First-principles data

LaCo2BC [Cmcm] by DFT-r2SCAN → worst-axis ρ0λ 28.2 ×10⁻¹⁶ Ω m²